First-principles data

## La2NaSe4Tl [P2/m]
PET-OMat-S (machine-learned potential) results
cell volume per atom: 31.2 Å3/atom

## Sc3Si2Zn4 [P31m], Ga at the Si position (Ga(Si)), site fraction 1/6
PBEsol results
density of states within about 0.4 eV of the Fermi energy: 0.326 states/eV per atom

## BiLa2O2 [I4/mmm], Be at the Bi position (Be(Bi)), site fraction 1/5
PBEsol results
density of states within about 0.4 eV of the Fermi energy: 0.216 states/eV per atom

## A15 Nb3Al [Pm-3n]
MS-B86bl results
density of states within about 0.4 eV of the Fermi energy: 1.231 states/eV per atom

## As2FeP2Ru3Y2 [C2]
MACE-MPA-0 (machine-learned potential) results
arithmetic mean of the Voigt and Reuss shear moduli: 59.80 GPa
Young's modulus (Voigt–Reuss–Hill average): 156.4 GPa
maximum phonon frequency at Γ (simulation cell): 374.8 cm-1
mixing energy relative to YRu2AsP and YFe2AsP in the I4mm structure: 8.160 meV/atom
Poisson's ratio from the Hill-averaged bulk and shear moduli: 0.307
polycrystalline longitudinal elastic wave velocity v_l: 5.310 km s⁻¹

## Cd2MgTe4Zn [P-42m]
r2SCAN results
calculated VBM–CBM gap: 1.67 eV

## Hf4O [Fdd2]
r2SCAN results
density of states within about 0.2 eV of the Fermi energy: 0.465 states/eV per atom

## AuNi2Sn4 [R-3m]
r2SCAN results
ΔE_f: -0.18 eV per atom

## BiSc5 [Cmmm], (010) facet, 7.0 Å thick film
HISS results
work function Φ: 3.83 eV

## WSb2S [C2/m]
LDA results
remark: doubtful: it includes the strain energy of another functional's geometry
ΔE_f: -0.33 eV per atom

## InO6ReSr2 [P2_1/c], (010) facet, 8.6 Å thick film
r2SCAN results
CBM depth below vacuum: 3.79 eV

## Al4Ni3Pt [I4/mmm], (100) facet, 8.2 Å thick film
r2SCAN results
surface energy σ: 1.58 J/m²